Simulation summary

At the r²SCAN level, a (101)-oriented surface of MgPd4Pt35 (space group No. 87) shows a surface energy of 2.05 J/m².
At the r²SCAN level, a (211)-oriented surface of olivine-type BeAl2O4 (remark: may be polar) shows a surface energy of 2.29 J/m².